Crystal & Space group & System & Theory & Remark & Result \\
\hline
amorphous oxide of Ga and Zn in the atomic ratio 1:1 & - & 12 O atoms (those within 4 Å of the defect) at interstitial H (charge -1; as H on metal; nearest metals Ga at 1.6 Å, Zn at 2.4 Å, Ga at 3.0 Å, Ga at 3.2 Å and Zn at 3.3 Å) & r2SCAN & not checked against measurements; a learned potential made the glass; usually not the lowest form at this charge; without the cell's charged background, about 0.2 eV higher per unit of positive charge & average initial-state O 1s BE shift vs. the same atoms in the defect-free cell -0.05 eV \\
Ti + Sn system (two neutral atoms in free space) & - & lowest-energy electronic state found & scalar-relativistic r2SCAN & - & highest occupied molecular orbital (HOMO) energy at r = 1.2 Å -4.05 eV; highest occupied molecular orbital (HOMO) energy at r = 1.3 Å -3.68 eV; highest occupied molecular orbital (HOMO) energy at r = 1.4 Å -4.14 eV; highest occupied molecular orbital (HOMO) energy at r = 1.5 Å -4.12 eV; highest occupied molecular orbital (HOMO) energy at r = 1.6 Å -4.13 eV; highest occupied molecular orbital (HOMO) energy at r = 1.8 Å -4.13 eV \\
gas-phase reaction TaH(OEt)4 → Ta(OEt)3 + EtOH & - & - & transition-state theory on CCSD(T)//PBE0-D3(BJ) & not checked against measurements; the saddle lies below the separated products & log10 of the high-pressure-limit unimolecular rate constant k∞ in s⁻¹ at 200 °C -11.8; log10 of the high-pressure-limit unimolecular rate constant k∞ in s⁻¹ at 300 °C -7.4; log10 of the high-pressure-limit unimolecular rate constant k∞ in s⁻¹ at 400 °C -4.3 \\
HfN (hafnium mononitride) & Fm-3m & slip by 1/2[110] on (001) & RPBE on r2SCAN geometries & not checked against measurements & γ$_{us}$ (normal relaxation only) 2154 mJ/m² \\
amorphous sp²-bonded BN & - & one N2 molecule, at one cell's lowest site, centred 3.13 Å from the nearest atom of the undisturbed glass, closest contact N to B 2.97 Å & r2SCAN+rVV10 & not checked against measurements; the glass is a bond-switching model; for the intact gas, which may also react with the glass & E$_{sol}$ (vs. free gas, < 0 if bound) -0.30 eV; E$_{sol}$(with ZPE) − E$_{sol}$(without ZPE) 0.03 eV \\
perovskite-phase SrTiO$_3$ with Ba occupying 4 of the Sr sites in 8 formula units & - & one quasi-random cell, (001) film at -3% biaxial strain, space group P42mc, pseudocubic axes a ≤ b & LDA & not checked against measurements; for one orientation of the dopants & lattice parameter a 3.784 Å; b lattice parameter 3.784 Å; c 4.083 Å; cell volume per formula unit 58.46 Å3; average bond angle at anions shared by neighboring octahedra 169.9 deg \\
Sc$_4$Ir$_7$Si$_6$ & Im-3m & at the r2SCAN equilibrium geometry & LAK & - & ballistic conductance per unit area across the (001) plane 0.295 ×10¹⁵ S/m²; ballistic conductance per unit area across the (110) plane 0.313 ×10¹⁵ S/m²; ballistic conductance per unit area across the (111) plane 0.318 ×10¹⁵ S/m² \\
4H-carborundum & - & boron–oxygen complex ($\mathrm{B_{Si}}$–$\mathrm{O_{C}}$), lowest-energy configuration for each charge state & HSE06 & not checked against measurements & P$_{min}$ (q = +1, E$_F$ at VBM), lowest principal value of the elastic dipole tensor P$_{ij}$ (P > 0 for expansion) -18.3 eV; median eigenvalue of P$_{ij}$ for q = +1 and E$_F$ = E$_v$ (positive = lattice expansion) -12.8 eV; highest elastic dipole principal value for the defect with charge +1, Fermi level at the top of the valence band (expansion positive) 3.0 eV \\
TS2 (SiH$_3$-GeH$_3$ + HF, Si–Ge cleavage, SiGe cluster model, aq.) & - & 3 further explicit waters, etchant at 1 mol/L, associative path; at this point: Si-Ge breaks and 2 H transfers & B3LYP-D4/C-PCM & - & d(Si–Ge) for the bond to the leaving group 3.327 Å; absolute value of the imaginary frequency 466 cm⁻¹ \\
wurtzite ZnO with Na on 4.17% of the cation sites and In on 4.17% of the cation sites & - & stress-free, one quasi-random Zn44Na2In2O48 cell & PBEsol & not checked against measurements & c-axis longitudinal speed of sound under open-circuit conditions 6.13 km s⁻¹ \\
hydroxylated α-cristobalite SiO$_2$(101) (single silanols, 4.9 OH/nm²) & - & O atom (in Cl4HOSi2; bonded to H and Si; accepting an H bond from O, donating an H bond to O) of the adsorbed product of the step O-Si(SiCl3)Cl2* + H2O → O-Si(SiCl3)Cl(OH)* + HCl (earlier: Si2Cl6 binds at O-H and loses Cl as HCl; SiCl3 = trichlorosilyl), adsorption density 0.61 nm⁻² & r2SCAN ΔSCF on r2SCAN+rVV10 geometries & not checked against measurements; the product may have lower forms & O 1s binding energy shift relative to O bonded to 2 H in gas-phase H$_2$O -1.42 eV; O 1s binding-energy shift excluding final-state relaxation, relative to O coordinated to 2 H in gaseous H$_2$O 1.00 eV; screening term in ΔE$_B$(O 1s) relative to O bound to 2 H in H$_2$O(g) -2.42 eV \\
amorphous Ta$_2$O$_5$ with 4.7 OH/nm² & - & reaction Ru(tmm)(CO)3 → Ru(tmm)(CO)2* + CO (Ru(tmm)(CO)3 = tricarbonyl(trimethylenemethane)ruthenium) at a full inhibitor layer of trimethoxy(propyl)silane (bound by Si(nPr)(OMe)3 + H* → SiC5H13O2* + CH4O; 1.6 per nm²), less one molecule per cell,, 10 Pa gas pressure, 1.27 nm² cell & transition-state theory on rev-vdW-DF2//r2SCAN+rVV10 & not checked against measurements; an unconfirmed saddle; one patch of a glass that a learned potential made; the slab has a lower form; with estimated vibrations & log10 of the site-normalized net reaction rate in s⁻¹ at 150 °C, with competing channels neglected -13.8; log10 of the site-normalized net reaction rate in s⁻¹ at 250 °C, with competing channels neglected -11.3; log10 of the site-normalized net reaction rate in s⁻¹ at 350 °C, with competing channels neglected -9.6 \\
dissociation of adsorbed AlFI into adsorbed AlI and an adsorbed F atom on Al-terminated γ-TiAl(110) & - & - & harmonic transition-state theory on r2SCAN+rVV10//rev-vdW-DF2 & the same calculation in rev-vdW-DF2 missed its lab check on barriers; the slab's lower magnetic state isn't used & decadic logarithm of the forward rate coefficient in s⁻¹ at 200 °C 6.3; decadic logarithm of the forward rate coefficient in s⁻¹ at 300 °C 7.5; decadic logarithm of the forward rate coefficient in s⁻¹ at 400 °C 8.3; base-10 logarithm of the per-site reverse rate constant in s⁻¹ at 300 °C and unit coverages 10.7 \\
Pca2_1 ZrO$_2$:(Gd,Sc) with 3.12% Gd and 3.12% Sc on the cation sublattice and 1.56% charge-compensating V_O on the O sublattice & - & zero external stress, single Zr$_{30}$GdScO$_{63}$ SQS cell, concerted ferroelectric switching by O migration across the cation layers via Pbcm & r2SCAN+rVV10 & 4f levels left out & transition-state cell volume normalized per cation site 33.40 Å3; calculated band gap (at the transition state) 3.69 eV \\
gaseous Al(iPr) & - & name: isopropylaluminium & ωB97M-V//ωB97X-D3(BJ) & - & proportion of C 2p character in the vertically ionised molecular orbital 33 %; proportion of Al 3s character in the vertically ionised molecular orbital 27 %; proportion of Al 3p character in the vertically ionised molecular orbital 26 %; proportion of H 1s character in the vertically ionised molecular orbital 6 %; residual weight of the vertically ionized orbital after projecting out the occupied free-atom shells 5 %; RMS radius of the vertically ionized orbital 2.0 Å \\
Pca2_1 HfO$_2$ (100) slab in vacuum (6 cation layers) & - & polar axis along c, 1 HF adsorbed on each surface per 25 Å² cell & r2SCAN+rVV10 & not checked against measurements & relative change in interlayer spacing from the bulk value for cation layers 1 and 2 (layer 1 at the surface, mean of the two faces) 0.3 %; relative change in interlayer spacing from the bulk value for cation layers 2 and 3 (layer 1 at the surface, mean of the two faces) 0.3 %; relative change in interlayer spacing from the bulk value for cation layers 3 and 4 (layer 1 at the surface, mean of the two faces) 0.2 % \\